First-principles data

formula; system; functional; remark; work function of the uncoated surface [eV]
pristine Cu(100); ordered monolayer of the phosphonic acid C11H25O3P (R-PO(OH)2 → RPO3H* + ½ H2, R = undecyl), molecules packed at 5.26 per nm², 2 to a cell; optB88-vdW on rev-vdW-DF2 geometries; "not checked against measurements; noisy by about 0.05 eV"; 4.83